Computed values

With DFT-LDA, we obtain for ordered Mg₀.₁Cd₀.₁Zn₀.₈O (#65) (remark: doubtful: it includes the strain energy of another functional's geometry) a ΔH_mix relative to MgZn₄O₅ (I4/mmm) and CdZn₄O₅ (I4/mmm) of 8.928 meV per atom.